{"formula": "MnFe4Ni5", "sg": "P4/m, #83", "xc": "MEAM (force field)", "bulk modulus [GPa]": 175}
{"formula": "FeRhPdZn", "sg": "F-43m, #216", "xc": "PBEsol", "bulk modulus [GPa]": 198}
{"formula": "Co4Ni3Pt3", "sg": "Cmmm, #65", "xc": "PET-OMat-S (machine-learned potential)", "bulk modulus [GPa]": 179}
{"formula": "Re2WNi12", "sg": "I4/m", "xc": "MACE-MPA-0 (machine-learned potential)", "bulk modulus [GPa]": 246}
{"formula": "Ba2SrIn", "sg": "I-4", "xc": "PBEsol", "bulk modulus [GPa]": 15}
{"formula": "CaMg2CdTe2Se2", "sg": "I4/mmm, #139", "xc": "r2SCAN", "bulk modulus [GPa]": 54}
{"formula": "Ag2ZnGeS4", "sg": "Pmn2_1, #31", "xc": "PBEsol", "bulk modulus [GPa]": 68}
{"formula": "IrAuSn4", "sg": "P4/mmm, #123", "xc": "PBEsol", "bulk modulus [GPa]": 98}
{"formula": "Mg4GaPb", "sg": "P4/mmm, #123", "xc": "PBEsol", "bulk modulus [GPa]": 41}
{"formula": "CrCo4Ga3", "sg": "P4/mmm, #123", "xc": "MACE-MPA-0 (machine-learned potential)", "bulk modulus [GPa]": 170}
{"formula": "Ti2TaSn", "sg": "P4/mmm, #123", "xc": "PET-OMat-S (machine-learned potential)", "bulk modulus [GPa]": 127}
{"formula": "SrIrSi", "sg": "P2_13, #198", "xc": "PET-MAD-S 1.6 (machine-learned potential)", "bulk modulus [GPa]": 98}